compound, space group, system, functional, remark, result
single Al atom adsorbed on the distorted bare (100) surface of cubic TaN, -, -, rev-vdW-DF2, "the same calculation in r2SCAN+rVV10 missed its lab check on barriers; a soft, vacancy-free slab, unlike the real crystal", hopping diffusion barrier in the easiest direction 0.640 eV; hopping diffusion barrier in the second easiest direction 0.659 eV
monoclinic HfO2, P21/c, "Cr on Hf's site, charge +1, spin 1/2, about C1 symmetry, nucleus: O with 1 Cr at 2.08 Å and 3 Hf at 2.17 to 2.44 Å, 2.08 Å from the atom with the most spin", HSE, -, isotropic ¹⁷O hyperfine coupling a 3.32 MHz; axial ¹⁷O hyperfine coupling b (A∥ = a + 2b) 5.39 MHz; quadrupole coupling eQVzz/h of ¹⁷O -3.62 MHz; field-gradient asymmetry η 0.07; net spin on the atom (in its Voronoi cell) -0.011 electrons; net s spin on the atom (in its PAW sphere) -0.001 electrons
Heusler LuNi2Sn, Fm-3m, r2SCAN structure, LAK + Boltzmann transport with a constant mean free path, the same calculation in r2SCAN missed its lab check, ordinary weak-field Hall coefficient at 295 K (negative if electron-like) 2.78 ×10⁻¹⁰ m³/C
SiH3OC(CH3)(CHC(CH3)(O)) adsorbed on Si-terminated MnP-type RhSi(011) (axes b < a < c), -, -, optB88-vdW//rev-vdW-DF2, "the same calculation in rev-vdW-DF2 missed its lab check on binding energies; a lower, chelated state may have been missed", harmonic free energy of adsorption at 10 Pa (200 °C) -0.60 eV; harmonic free energy of adsorption at 10 Pa (300 °C) -0.29 eV; harmonic free energy of adsorption at 10 Pa (400 °C) 0.01 eV
gas-phase dissociative ionization e⁻ + InHEt2 → InEt2⁺ + H + 2 e⁻, -, -, r²SCAN-D4//ωB97X-D3(BJ), not checked against measurements, thermochemical threshold energy at 0 K 8.57 eV
a-InGaZnO4, -, "Ga atom (bonded to 4 O; 3.81 Å from the defect) at an O vacancy holding one H (charge -1; as H on metal; the missing O was bonded to 3 In and 1 Ga; nearest metals In at 1.6 Å, In at 1.8 Å, In at 2.2 Å, Zn at 3.5 Å and Ga at 3.6 Å)", r²SCAN, "not checked against measurements; a learned potential made the glass; metals trap two of the electrons, and in HSE06 such forms are almost never as stable as charge +1; without the cell's charged background, about 0.2 eV higher per unit of positive charge; with the core hole its sign may differ", initial-state Ga 1s binding-energy shift (relative to its element's mean in the defect-free film) 0.01 eV; initial-state Ga 1s binding-energy shift (relative to the same atom without the defect) 0.02 eV
wurtzite indium mononitride, -, "magnesium incorporated on the indium sublattice, charge -1, no free-carrier scattering, averaged over directions", PBEsol (partly with r²SCAN force constants) + T-matrix and Boltzmann transport, the same calculation in r2SCAN missed its lab check on dopants that give free carriers; the defect's scattering is probably a little low; the host's gap nearly or wholly closes in this functional, threshold defect concentration (lowering the lattice thermal conductivity at 300 K by 10%) 8.4e+18 cm⁻³; threshold defect concentration (lowering the lattice thermal conductivity at 300 K by 50%) 1.6e+20 cm⁻³
adsorbate-free Ru(0001), -, "C atom (bonded to 2 H and 2 C) of intact adsorbed 3-hexyne, coverage 0.99 per nm²", r²SCAN+rVV10, -, shortest bond length C-H 1.09 Å; longest bond length C-H 1.10 Å; shortest bond length C-C 1.52 Å; longest bond length C-C 1.53 Å; height above the adsorbate-free surface's top heavy atom 3.0 Å
"Mo(110), with half a layer of O in threefold hollows (2×1)", -, "surface Mo atom (bonded to 2 O and 10 Mo, and to C of the adsorbate; 1.0 Å below the adsorbate-free surface's top heavy atom) beside reacted HfCp2Me2 (split into C11H13Hf (on O) and CH3 (on Mo)), coverage 0.89 per nm²", r²SCAN ΔSCF on r²SCAN+rVV10 geometries, "its lab check passed, but had no case like this; other products may be lower", "core-level Mo 3d5/2 binding energy (from the Fermi level, calibrated to one measured line) 228.36 eV; core-level Mo 3d5/2 binding-energy shift (relative to the substrate's own line) 0.46 eV; initial-state part of the Mo 3d5/2 shift (relative to the substrate's own line) 0.59 eV; final-state (screening) part of the Mo 3d5/2 shift (relative to the substrate's own line) -0.13 eV"
gas-phase reaction Si(CH3)3(N(CH3)2) + B(OH)(OSiH3)2 → Si(CH3)3(OB(OSiH3)2) + HN(CH3)2, -, second reactant: a molecular model of boron's hydroxyl; surface modeled: silica, ωB97M-V//ωB97X-D3(BJ), not checked against measurements, reaction enthalpy at 298 K -60.1 kJ/mol; Gibbs energy of reaction at 100 °C and 1 bar -55.4 kJ/mol; Gibbs energy of reaction at 200 °C and 1 bar -53.5 kJ/mol; Gibbs energy of reaction at 300 °C and 1 bar -51.5 kJ/mol; Gibbs energy of reaction at 400 °C and 1 bar -49.4 kJ/mol
the gas-phase dissociative electron attachment e⁻ + MoClBr4 → MoClBr3⁻ + Br, -, -, CCSD(T)//ωB97X-D3(BJ), not checked against measurements; a large triples correction, thermochemical threshold energy at 0 K -1.64 eV
amorphous Ta2O5 film surface with an areal OH density of 4.7/nm², -, "reaction AcOH* → AcOH at a full inhibitor layer of acetic acid (bound by AcOH + OH* → C2H3O2* + H2O; 3.9 per nm²), 1.27 nm² cell", r²SCAN+rVV10, this method missed its lab check on layers' densities and losses; one patch of a glass that a learned potential made; the slab has a lower form, reaction energy (to the adsorbed products) 0.32 eV; reaction energy (to the separated products) 0.89 eV; desorption energy of the gaseous product 0.57 eV
amorphous SiBCN with 8% H (modelled as Si28B24N54C8H10), -, "reaction Si-C + H2O → Si-OH + H-C of one molecule with one Si-C bond, at one 1.9 Å bond picked as typical, with the attacked Si bonded to 2 N and 2 C, and the leaving C to 2 B and 2 Si at angles of 95°, 115° and 130° to the bond, in the product", r²SCAN+rVV10, the glass is a bond-switching model; other bonds change too; the attacked bond doesn't fully break, Bader charge of the attacked Si 2.94 e; Bader charge of the leaving C -1.94 e; Bader charge of the molecule's O -1.52 e; Bader charge of the transferred H -0.12 e
4H-carborundum, -, "copper incorporated on the silicon sublattice, 4H polytype, charge 0, spin 3/2, on the hexagonal site of Si, about C3v symmetry", PBEsol on HSE06 geometries, -, net spin on all the C atoms 2.08 electrons; net spin on all the Cu atoms 0.65 electrons; net spin on all the Si atoms 0.27 electrons
beryllium telluride (BeTe), F-43m, "shifted (110) antiphase boundary, after sliding sideways from the ideal structure", r²SCAN, -, expansion normal to the fault 0.306 Å
dangling bond of Si3≡C• type near the Al2O3/4H-SiC(0001) interface, -, "0.9 Å into the 4H-SiC from interface 2, the C face, (000-1), of 4H-SiC against Al2O3, total charge 0, reaction: C• + H2 → C-H + H", r²SCAN, "one path at one site in one model; the released atom ends up bonded, not free; the start is hardly a minimum; the products have a lower arrangement; the same calculation in HSE06 missed its lab check", reaction energy (final less initial state) -0.27 eV
baddeleyite (zirconium(IV) oxide), -, "lead incorporated on the zirconium sublattice, in its lowest form at each charge", r²SCAN, not checked against measurements, "lowest principal value of the elastic dipole (positive if it expands the crystal) (charge -2, Fermi level at the valence band top) 12.7 eV; middle principal value of the elastic dipole (positive if it expands the crystal) (charge -2, Fermi level at the valence band top) 19.9 eV; highest principal value of the elastic dipole (positive if it expands the crystal) (charge -2, Fermi level at the valence band top) 26.8 eV"
the gas-phase dissociative ionization e⁻ + TiMeCl3 → TiMeCl2⁺ + Cl + 2 e⁻, -, -, B2GP-PLYP-D3(BJ)//ωB97X-D3(BJ), not checked against measurements, thermochemical threshold energy at 0 K 12.48 eV
"hydroxylated bixbyite In2O3(111), with 3.4 bridging OH per nm², after replacing 3.4 OH per nm² by Br", -, 1.78 nm² cell, r²SCAN+rVV10, -, mean Bader charge before the modification (surface In bonded to 1 Br of the added atoms) 1.95 e; mean Bader charge after the modification (surface In bonded to 1 Br of the added atoms) 1.90 e; mean length of the intact back bonds to O before the modification (surface In bonded to 1 Br of the added atoms) 2.200 Å; mean length of the intact back bonds to O after the modification (surface In bonded to 1 Br of the added atoms) 2.187 Å
"F-doped amorphous In-Zn-O (one F_O, In:Zn = 2:1)", -, "charge +1, as a fluoride ion, with F bonded to In at 2.16 Å, In at 2.27 Å, In at 2.40 Å", r²SCAN, a learned potential made the glass, "highest harmonic wavenumber of the defect's atoms, with the host held 367 cm-1; Bader charge of that F -0.80 e"
c-elemental silicon, -, "complex of substitutional germanium and a monovacancy, charge +1, spin 1/2, about Cs symmetry, nucleus: Si with 4 Si at 2.36 Å, 5.92 Å from the atom with the most spin", PBEsol on HSE06 geometries, sensitive to the k-mesh; the isotropic part lacks core polarization, isotropic ²⁹Si hyperfine coupling a -13.3 MHz; axial ²⁹Si hyperfine coupling b (A∥ = a + 2b) -2.12 MHz
amorphous SiO2 with 4.1 Si-CH3 per nm², -, "reaction MoCl5 → MoCl4(CH3)* + Cl* (in which the surface's Si-C bond parts, with what it took from the surface in brackets), 1.45 nm² cell", optB88-vdW//r²SCAN+rVV10, r2SCAN+rVV10 missed its lab check on barriers; may include the release of crowding strain; one patch of a glass that a learned potential made; the slab may have a lower form, activation barrier (from the adsorbed state) 2.21 eV; transition-state energy (relative to the separated reactants) 1.50 eV
a-In–Ga–Zn–O with cation ratio In:Ga:Zn = 3:1:2, -, "In atom (bonded to 4 O; 3.97 Å from the defect) at interstitial H (charge -1; as H on metal; nearest metals Zn at 1.8 Å, In at 1.8 Å, Ga at 2.3 Å, Zn at 2.6 Å and In at 3.5 Å)", r²SCAN, "not checked against measurements; a learned potential made the glass; usually not the lowest form at this charge; without the cell's charged background, about 0.2 eV higher per unit of positive charge; with the core hole its sign may differ", initial-state In 1s binding-energy shift (relative to its element's mean in the defect-free film) 0.23 eV; initial-state In 1s binding-energy shift (relative to the same atom without the defect) -0.14 eV
single Cr atom on freestanding monolayer 1H-WSe2 with one W and its six coordinating Se atoms removed, -, -, r²SCAN+rVV10, this method missed its lab check; the empty opening is metastable, "binding energy (at its deepest site, against the free atom, positive if bound) 4.93 eV; energy relative to bulk Cr (at its deepest site) -1.18 eV; energy relative to an adatom on the pristine sheet (at its deepest site) -4.04 eV"